According to r²SCAN+D3(BJ), scandium incorporated on the hafnium sublattice in HfCu₂P₂ (#164) (substitution level 1/6) has a substitution energy of -0.71 eV. At the DFT (LDA) level, germanium incorporated on the gallium sublattice (6-fold site) in Ga₃K (#22) (substitution level 1/18) (remark: doubtful: it includes the strain energy of another functional's geometry) shows a substitution energy of 0.66 eV.